Computed values

O vacancy with added N near the interface of monoclinic HfO2(001) on amorphous SiO2, 1.5 Å into the monoclinic HfO2 from interface 1
functional: HISS
remark: one site in one model; a metastable level in HSE06; includes a wider rearrangement of the stack; the same calculation in HSE06 missed its lab check
transition level above valence band of monoclinic HfO2 (+5/+4): 1.06 eV
transition level above valence band of monoclinic HfO2 (+2/+1): 2.97 eV
transition level above valence band of monoclinic HfO2 (+1/0): 2.06 eV